Crystal; System; Method; Remark; Core-level N 1s binding-energy shift (relative to N bonded to 2 C and Sb in gaseous Sb(NMe2)3) [eV]
α-cristobalite SiO2(101) with 4.9 single silanols per nm²; "N atom (in C6H19N3Sb; bonded to 2 C and Sb) of reacted Sb(NMe2)3 (turned into C6H19N3Sb (with H from the slab, on O)), coverage 0.61 per nm²"; PBEsol ΔSCF on r²SCAN+rVV10 geometries; "not checked against measurements; other products may be lower; less sure, as electrons probably drifted into a level that the hole pulls down"; 0.00